A surface Zn atom (bonded to 3 O; 1.4 Å below the adsorbate-free surface's top heavy atom) beside intact adsorbed SiH4 on hydroxylated wurtzite ZnO(0001), with 5.6 bridging OH per nm² (coverage 0.92 per nm²) was studied in r²SCAN on r²SCAN+rVV10 geometries (remark: the slab has an unscreened polarization field; at best metastable, as a reacted form is lower; a bond of the surface opens), where its Bader effective charge of zinc in the ground state equals 1.21 e and its final-state partial charge on Zn from Bader analysis, including the charge of the core hole equals 1.77 e.